Computed values

We ran HSE06+SOC on free carriers (electrons) in Mg2HgZnS4 in I-42m, No. 121 and found that its Seebeck coefficient at 600 K (doping 1e+18 per cm³) is -396 μV/K, its Seebeck coefficient at 600 K (doping 1e+19 per cm³) is -206 μV/K and its Seebeck coefficient at 600 K (doping 1e+20 per cm³) is -68 μV/K.

We ran HSE06+SOC on free carriers (electrons) in Ca3HfZr2N6 in C2/m, No. 12 and found that its Seebeck coefficient at 600 K (doping 1e+18 per cm³) is -562 μV/K, its Seebeck coefficient at 600 K (doping 1e+19 per cm³) is -365 μV/K, its Seebeck coefficient at 600 K (doping 1e+20 per cm³) is -179 μV/K and its Seebeck coefficient at 600 K (doping 1e+21 per cm³) is -53 μV/K.

We ran HSE06+SOC on electrons in Bi2Sn5S8 in P-3m1 and found that its Seebeck coefficient at 600 K (doping 1e+18 per cm³) is 74 μV/K, its Seebeck coefficient at 600 K (doping 1e+19 per cm³) is 66 μV/K, its Seebeck coefficient at 600 K (doping 1e+20 per cm³) is -31 μV/K and its Seebeck coefficient at 600 K (doping 1e+21 per cm³) is -42 μV/K.

When holes in HgZn3S4 in P-43m is calculated with r2SCAN+SOC, the Seebeck coefficient at 600 K (doping 1e+18 per cm³) is 705 μV/K, the Seebeck coefficient at 600 K (doping 1e+19 per cm³) is 507 μV/K, the Seebeck coefficient at 600 K (doping 1e+20 per cm³) is 311 μV/K and the Seebeck coefficient at 600 K (doping 1e+21 per cm³) is 132 μV/K.